Calculated properties

compound  space group  case  method  volume [Å³/atom]
intermetallic ZrMnFe  Cmcm  -  DFT-r2SCAN  15.3
intermetallic Y$_2$Ir$_2$Ga  Immm  -  DFT-PBEsol  19.6
S1 Se1 Te2 Zn4  I-42m  -  HSE06+D3  23.9
indium gallium iridium oxide (In$_{12}$Ga$_4$Ir$_2$O$_{15}$)  Pnn2  -  DFT-r2SCAN  15.2
C3 N1 Zr4  R-3m  -  OFR2  12.7
W2OsB2  Pnnm  -  DFT-r2SCAN  11.2
intermetallic Lu$_3$Hg$_5$Tl  P6$_3$/mcm  -  DFT-r2SCAN  23.4
ruthenium carbide (Ru$_{36}$C)  P-3m1  non-spin-polarized  DFT-r2SCAN  13.3